Simulation summary

crystal, space group, system, theory, median group speed of heat-carrying modes in the direction of poorest heat conduction [km s⁻¹], median heat-carrier lifetime in the least thermally conductive direction [ps]
Sc2Se3, R-3m, at 600 K, r2SCAN+rVV10, 1.6, 28
O1-nickel dioxide, -, at 300 kelvin, r2SCAN+U+rVV10, 1.5, 40